Compound	Case	Functional	Remark	Result
a-InGaO (In:Ga = 1:5)	O atom (of a hydroxyl; neighbours Ga at 1.86 Å (which has 4 O), Ga at 1.96 Å (5 O); H at 0.982 Å; 0.98 Å from the defect) at interstitial H (charge +1; as a hydroxyl; nearest metals Ga at 2.3 Å, Ga at 2.4 Å, Ga at 2.5 Å, Ga at 2.8 Å and Ga at 3.4 Å), 1 eV line broadening, absolute energy scale set by the measured peak of ZnO	r²SCAN with a full core hole	not checked against measurements; a learned potential made the glass; includes a lasting rearrangement of the glass	O K-edge absorption cross section at the 1st of 2 peaks 0.82 Mb; maximum cross-section σ_max of O K-edge absorption peak 2 of 2 1.37 Mb
a-GaZnO (Ga:Zn = 2:1)	O atom (of a hydroxyl; neighbours Ga at 1.89 Å (which has 4 O), Ga at 1.89 Å (4 O); H at 1.048 Å; 1.05 Å from the defect) at interstitial H (charge +1; as a hydroxyl; nearest metals Ga at 2.2 Å, Ga at 2.3 Å, Ga at 2.6 Å, Ga at 2.8 Å and Ga at 3.4 Å), 1 eV line broadening, absolute energy scale set by the measured peak of ZnO	LAK with a full core hole on r²SCAN geometries	not checked against measurements; a learned potential made the glass	O K-edge absorption cross section at the 1st of 2 peaks 1.12 Mb; maximum cross-section σ_max of O K-edge absorption peak 2 of 2 1.17 Mb
a-InGaO (In:Ga = 2:1)	O atom (neighbours In at 2.10 Å (which has 6 O), In at 2.19 Å (6 O), In at 2.34 Å (6 O), In at 2.38 Å (6 O)), pristine, quenched model 7, 1 eV broadening, energies calibrated against the measured ZnO peak	r²SCAN with half a core hole	not checked against measurements; a learned potential made the glass	O K-edge absorption cross section at the 1st of 4 peaks 1.31 Mb; maximum cross-section σ_max of O K-edge absorption peak 2 of 4 0.93 Mb; O K-edge absorption cross section at the 3rd of 4 peaks 0.87 Mb; cross section at the 4th of 4 maxima in the O K-edge XANES 0.35 Mb
a-In–Ga–Zn–O with cation ratio In:Ga:Zn = 2:1:3	O atom (neighbours Zn at 2.04 Å (which has 4 O), Ga at 2.06 Å (5 O), In at 2.08 Å (6 O), Zn at 2.13 Å (5 O)), pristine, quenched model 6, 1 eV broadening, energies calibrated against the measured ZnO peak	LAK with a full core hole on r²SCAN geometries	not checked against measurements; a learned potential made the glass	O K-edge absorption cross section at the 1st of 2 peaks 0.96 Mb; maximum cross-section σ_max of O K-edge absorption peak 2 of 2 0.92 Mb
non-crystalline In2O3	O atom (neighbours In at 2.06 Å (which has 4 O), In at 2.10 Å (5 O), In at 2.21 Å (6 O); 2.65 Å from the defect) at an O vacancy (charge +2; the missing O was bonded to 3 In; nearest metals In at 2.1 Å, In at 2.2 Å, In at 2.5 Å, In at 3.4 Å and In at 3.8 Å), 1 eV line broadening, absolute energy scale set by the measured peak of ZnO	r²SCAN with a full core hole	not checked against measurements; a learned potential made the glass	O K-edge absorption cross section at the 1st of 2 peaks 0.96 Mb; maximum cross-section σ_max of O K-edge absorption peak 2 of 2 0.60 Mb
amorphous InGaZnO4 generated with a cooling rate of 270 K/ps	O atom (neighbours Ga at 1.87 Å (which has 4 O), Zn at 2.06 Å (4 O), Ga at 2.18 Å (5 O), In at 2.23 Å (5 O)), pristine, quenched model 5, 1 eV broadening, energies calibrated against the measured ZnO peak	r²SCAN with a full core hole	not checked against measurements; a learned potential made the glass	O K-edge absorption cross section at the 1st of 2 peaks 1.28 Mb; maximum cross-section σ_max of O K-edge absorption peak 2 of 2 0.76 Mb
a-GaZnO (Ga:Zn = 1:5)	O atom (neighbours Zn at 1.79 Å (which has 3 O), Zn at 1.91 Å (4 O), Zn at 1.91 Å (4 O); 3.02 Å from the defect) at an O vacancy (charge 0; the missing O was bonded to 1 Ga and 2 Zn; nearest metals Ga at 1.5 Å, Zn at 1.5 Å, Zn at 2.2 Å, Zn at 3.2 Å and Zn at 3.6 Å), 1 eV line broadening, absolute energy scale set by the measured peak of ZnO	LAK with a full core hole on r²SCAN geometries	not checked against measurements; a learned potential made the glass	O K-edge absorption cross section at the 1st of 4 peaks 0.83 Mb; maximum cross-section σ_max of O K-edge absorption peak 2 of 4 0.74 Mb; O K-edge absorption cross section at the 3rd of 4 peaks 0.51 Mb; cross section at the 4th of 4 maxima in the O K-edge XANES 0.51 Mb
a-InZnO (In:Zn = 1:5)	O atom (neighbours Zn at 1.95 Å (which has 4 O), Zn at 2.04 Å (5 O), Zn at 2.05 Å (4 O), Zn at 2.11 Å (4 O); 1.92 Å from the defect) at an O vacancy (charge +2; the missing O was bonded to 4 Zn; nearest metals Zn at 1.9 Å, Zn at 2.0 Å, Zn at 2.1 Å, Zn at 2.5 Å and Zn at 2.9 Å), 1 eV line broadening, absolute energy scale set by the measured peak of ZnO	r²SCAN with a full core hole	not checked against measurements; a learned potential made the glass	O K-edge absorption cross section at the 1st of 2 peaks 1.24 Mb; maximum cross-section σ_max of O K-edge absorption peak 2 of 2 0.43 Mb
a-In–Ga–Zn–O with cation ratio In:Ga:Zn = 3:2:1	O atom (neighbours Ga at 1.91 Å (which has 4 O), Zn at 2.02 Å (4 O), In at 2.16 Å (6 O), In at 2.37 Å (6 O)), pristine, quenched model 7, 1 eV broadening, energies calibrated against the measured ZnO peak	LAK with a full core hole on r²SCAN geometries	not checked against measurements; a learned potential made the glass	O K-edge absorption cross section at the 1st of 3 peaks 1.33 Mb; maximum cross-section σ_max of O K-edge absorption peak 2 of 3 0.71 Mb; O K-edge absorption cross section at the 3rd of 3 peaks 0.52 Mb
a-InGaO (In:Ga = 1:2)	O atom (of a hydroxyl; neighbours Ga at 1.85 Å (which has 4 O), In at 2.35 Å (6 O), In at 2.49 Å (6 O); H at 1.013 Å; 1.01 Å from the defect) at interstitial H (charge +1; as a hydroxyl; nearest metals Ga at 2.4 Å, In at 2.8 Å, Ga at 2.8 Å, In at 3.0 Å and Ga at 3.1 Å), 1 eV line broadening, absolute energy scale set by the measured peak of ZnO	r²SCAN with half a core hole	not checked against measurements; a learned potential made the glass	O K-edge absorption cross section at the 1st of 3 peaks 0.84 Mb; maximum cross-section σ_max of O K-edge absorption peak 2 of 3 0.84 Mb; O K-edge absorption cross section at the 3rd of 3 peaks 1.48 Mb
a-InZnO (In:Zn = 2:1)	O atom (neighbours Zn at 1.90 Å (which has 4 O), In at 2.18 Å (5 O), In at 2.22 Å (6 O), In at 2.40 Å (6 O)), pristine, quenched model 7, 1 eV broadening, energies calibrated against the measured ZnO peak	r²SCAN with half a core hole	not checked against measurements; a learned potential made the glass	O K-edge absorption cross section at the 1st of 4 peaks 1.11 Mb; maximum cross-section σ_max of O K-edge absorption peak 2 of 4 1.05 Mb; O K-edge absorption cross section at the 3rd of 4 peaks 0.41 Mb; cross section at the 4th of 4 maxima in the O K-edge XANES 0.44 Mb
a-InZnO (In:Zn = 5:1)	mean spectrum of 56 random O atoms, without defects, with a broadening of 1 eV, energy calibration based on the measured peak position of ZnO	LAK with a full core hole on r²SCAN geometries	not checked against measurements; a learned potential made the glass	O K-edge absorption cross section at the 1st of 2 peaks 0.94 Mb; maximum cross-section σ_max of O K-edge absorption peak 2 of 2 0.65 Mb
a-InZnO (In:Zn = 1:2)	O atom (neighbours Zn at 1.98 Å (which has 5 O), Zn at 1.98 Å (4 O), In at 2.14 Å (5 O), In at 2.17 Å (5 O)), 1 eV broadening applied, energies calibrated with the experimental ZnO peak, for defect-free quenched realization 3 after reorganising to a lower-energy structure	r²SCAN with half a core hole	not checked against measurements; a learned potential made the glass	O K-edge absorption cross section at the 1st of 4 peaks 1.21 Mb; maximum cross-section σ_max of O K-edge absorption peak 2 of 4 0.84 Mb; O K-edge absorption cross section at the 3rd of 4 peaks 0.68 Mb; cross section at the 4th of 4 maxima in the O K-edge XANES 0.52 Mb
a-InGaO (In:Ga = 1:1)	O atom (neighbours Ga at 1.91 Å (which has 5 O), In at 2.04 Å (5 O), In at 2.13 Å (6 O)), pristine, quenched model 6, 1 eV broadening, energies calibrated against the measured ZnO peak	r²SCAN with a full core hole	not checked against measurements; a learned potential made the glass	O K-edge absorption cross section at the 1st of 3 peaks 0.78 Mb; maximum cross-section σ_max of O K-edge absorption peak 2 of 3 1.01 Mb; O K-edge absorption cross section at the 3rd of 3 peaks 0.35 Mb
a-In–Ga–Zn–O with cation ratio In:Ga:Zn = 1:4:1	O atom (neighbours Ga at 1.85 Å (which has 5 O), Ga at 1.87 Å (5 O), Ga at 1.99 Å (5 O)), pristine, quenched model 5, 1 eV broadening, energies calibrated against the measured ZnO peak	LAK with a full core hole on r²SCAN geometries	not checked against measurements; a learned potential made the glass	O K-edge absorption cross section at the 1st of 3 peaks 0.98 Mb; maximum cross-section σ_max of O K-edge absorption peak 2 of 3 1.03 Mb; O K-edge absorption cross section at the 3rd of 3 peaks 0.82 Mb
a-GaZnO (Ga:Zn = 1:2)	O atom (neighbours Ga at 1.86 Å (which has 4 O), Zn at 1.88 Å (4 O), Zn at 2.00 Å (4 O)), pristine, quenched model 2, 1 eV broadening, energies calibrated against the measured ZnO peak	r²SCAN with a full core hole	not checked against measurements; a learned potential made the glass	O K-edge absorption cross section at the 1st of 2 peaks 1.06 Mb; maximum cross-section σ_max of O K-edge absorption peak 2 of 2 0.43 Mb
a-In–Ga–Zn–O with cation ratio In:Ga:Zn = 1:3:2	O atom (neighbours Ga at 1.85 Å (which has 4 O), Ga at 1.89 Å (4 O), Ga at 1.98 Å (5 O), In at 2.49 Å (6 O); 2.43 Å from the defect) at an O vacancy (charge +2; the missing O was bonded to 1 In, 2 Ga and 1 Zn; nearest metals In at 2.0 Å, Ga at 2.3 Å, Zn at 2.4 Å, Ga at 2.4 Å and In at 2.7 Å), 1 eV line broadening, absolute energy scale set by the measured peak of ZnO	LAK with a full core hole on r²SCAN geometries	not checked against measurements; a learned potential made the glass; includes a lasting rearrangement of the glass	O K-edge absorption cross section at the 1st of 3 peaks 1.22 Mb; maximum cross-section σ_max of O K-edge absorption peak 2 of 3 0.94 Mb; O K-edge absorption cross section at the 3rd of 3 peaks 0.67 Mb
a-In–Ga–Zn–O with cation ratio In:Ga:Zn = 2:3:1	O atom (neighbours Ga at 1.84 Å (which has 4 O), In at 2.06 Å (6 O), Zn at 2.07 Å (5 O)), 1 eV broadening applied, energies calibrated with the experimental ZnO peak, for defect-free quenched realization 5 after reorganising to a lower-energy structure	r²SCAN with half a core hole	not checked against measurements; a learned potential made the glass	O K-edge absorption cross section at the 1st of 4 peaks 0.97 Mb; maximum cross-section σ_max of O K-edge absorption peak 2 of 4 1.05 Mb; O K-edge absorption cross section at the 3rd of 4 peaks 0.51 Mb; cross section at the 4th of 4 maxima in the O K-edge XANES 0.57 Mb
a-GaZnO (Ga:Zn = 5:1)	O atom (neighbours Ga at 1.86 Å (which has 4 O), Ga at 1.89 Å (4 O), Ga at 1.98 Å (4 O); 1.81 Å from the defect) at an O vacancy (charge +2; the missing O was bonded to 3 Ga; nearest metals Ga at 1.8 Å, Ga at 2.4 Å, Ga at 2.6 Å, Ga at 2.9 Å and Ga at 3.3 Å), 1 eV line broadening, absolute energy scale set by the measured peak of ZnO	LAK with a full core hole on r²SCAN geometries	not checked against measurements; a learned potential made the glass; includes a lasting rearrangement of the glass	O K-edge absorption cross section at the 1st of 2 peaks 1.25 Mb; maximum cross-section σ_max of O K-edge absorption peak 2 of 2 0.43 Mb
a-In–Ga–Zn–O with cation ratio In:Ga:Zn = 3:1:1	O atom (neighbours Ga at 1.85 Å (which has 4 O), Ga at 1.88 Å (5 O), Ga at 1.99 Å (5 O)), pristine, quenched model 7, 1 eV broadening, energies calibrated against the measured ZnO peak	LAK with a full core hole on r²SCAN geometries	not checked against measurements; a learned potential made the glass	O K-edge absorption cross section at the 1st of 3 peaks 1.23 Mb; maximum cross-section σ_max of O K-edge absorption peak 2 of 3 0.62 Mb; O K-edge absorption cross section at the 3rd of 3 peaks 0.44 Mb